First-principles data

With r2SCAN0, we obtain for K6CdBr8 (Fm-3m) a band gap by r2SCAN0 of 5.73 eV.